Q: What does HSE06 give for NbCrPt14 (space group P-1)?
A: The net spin moment is 0.2 Bohr magnetons per atom.